With DFT-r2SCAN, we obtain for a Ga atom (bonded to 6 O at 1.88 to 2.26 Å) in amorphous phase of InGaZnO4 (3 K/ps quench) (defect-free, melt-quenched sample 8) (remark: such values missed their lab check; a learned potential made the glass) a quadrupole interaction constant C_Q of the ⁷¹Ga nucleus of -11.8 MHz and an asymmetry ηQ of the quadrupole coupling tensor of 0.66.